DFT results

Task: estimate the optB86b-vdW result for Sn4S3Se2Te3 (Pm) (-1.2% axial strain in the [010] direction) (remark: doubtful: it includes the strain energy of another functional's geometry).
Answer: energy relative to the unstrained structure 1.389 meV/atom